When the band of the C-H stretch of CH bonded to two C and Hf (5 modes per cell) at the reacting site before the step O-Hf(C5H5)(NMe2)(OH)* + H2O → O-Hf(C5H5)(OH)2* + HNMe2 (earlier: HfCp(NMe2)3 binds at O-H and loses NMe2 as HNMe2, then H2O replaces the grafted group's NMe2 with OH, releasing HNMe2) on α-cristobalite SiO2(101) with 4.9 single silanols per nm² (1.6 nm² cell) is calculated with rev-vdW-DF2 (remark: such values missed their lab check in r2SCAN+rVV10), the harmonic wavenumber (intensity-weighted mean) is 3139 cm-1.